Task: estimate the PBEsol ΔSCF on r2SCAN+rVV10 geometries result for a C atom (in C2H5; bonded to 3 H and C) of reacted AlEt3 (split into C4H10Al (on Hf and O) and C2H5 (on Hf)) on bare monoclinic HfO2(001) (coverage 0.95 per nm²) (remark: its lab check passed, but had no case like this; the surface is metastable, as it has a lower form; other products may be lower).
Answer: BE(C 1s) relative to E_vac of the surface prior to adsorption (single-line experimental calibration) 289.59 eV